A 2D sheet of BiTeI (+1% in-plane biaxial strain) was studied in PBEsol, where its lowest zone-centre optic mode frequency (negative when imaginary) equals 65.96 cm^-1.